Computed values

compound & symmetry & system & functional & V/N [A^3/atom] \\
\hline
In2GaAlN4 & Pm & - & PET-OMAD-S (machine-learned potential) & 13.0 \\
Rb$_{2}$SBr$_{3}$I$_{3}$ & R3m & - & DFT (PBEsol) & 34.4 \\
AlB3N4 & P-6m2 & - & rVV10 & 11.0 \\
InAlO3 & Cm & - & vdW-DF2 & 12.6 \\
SrGaAl2As & P3m1 & - & DFT (PBEsol) & 23.2 \\
Co$_{2}$IrNiAs$_{2}$ & P$\bar{6}$2m & - & MACE-MPA-0 (machine-learned potential) & 13.3 \\
YSc$_{4}$AlN$_{6}$ & Cm & - & r2SCAN meta-GGA & 11.6 \\
PtPd$_{2}$NiSi$_{4}$ & Pm & pressure: 1.5 GPa & DFT (PBE) & 14.4 \\